Calculated properties

When BH₃* + Cl* → BH₂* + HCl* on Ir(111) (7.8 Cl/nm² precoverage) (1.03 nm² of surface per periodic cell) is calculated with optB88-vdW//rev-vdW-DF2 (remark: the same calculation in rev-vdW-DF2 missed its lab check on clean surfaces' barriers; the layer rearranges into a higher form than its reference, and a lower one may exist; the search may have missed a lower arrangement of the layer; it binds differently on the clean surface; the clean surface's value is doubtful; further bonds break past the saddle), the energy of the transition state less that on the clean surface, both relative to the gas is 1.53 eV.
We ran rev-vdW-DF2 on the reaction NH3* → NH2* + H* on Ru(10-15) precovered with 1.8 (EtCp) per nm² (1.69 nm² cell) (remark: this method missed its lab check on clean surfaces' barriers; the clean surface's cell may differ in width) and found that its energy of the transition state less that on the clean surface, both relative to the gas is 0.37 eV.
We ran r²SCAN+rVV10//rev-vdW-DF2 on the reaction Mo(PhEt)2* → Mo(cyclo[C(CHCH3)CHCHCHCHCH])(PhEt)* + H* on Mo(321) precovered with 0.6 PhEt per nm² (1.67 nm² cell, PhEt: ethylbenzene) (remark: the same calculation in rev-vdW-DF2 missed its lab check on clean surfaces' barriers; it binds differently on the clean surface) and found that its energy of the transition state less that on the clean surface, both relative to the gas is 0.35 eV.
When the splitting of surface-bound Si₂H₆ into adsorbed SiH₃SiH₂ and one hydrogen adatom on the silicon-terminated (10-12) face of TaSi₂ precovered with 7.9 bromine atoms per square nanometer (1.53 nm² of surface per periodic cell) is calculated with r²SCAN+rVV10//rev-vdW-DF2 (remark: the same calculation in rev-vdW-DF2 missed its lab check on clean surfaces' barriers; the layer has a lower arrangement that the search missed; the saddle has no imaginary mode on a rigid slab; the surface itself rearranges; the layer rearranges into a higher form than its reference, and a lower one may exist; may include a further rebuilding of the surface; DFT didn't follow the whole path; it binds differently on the clean surface; the clean surface's value is doubtful), the energy of the transition state less that on the clean surface, both relative to the gas is 2.09 eV.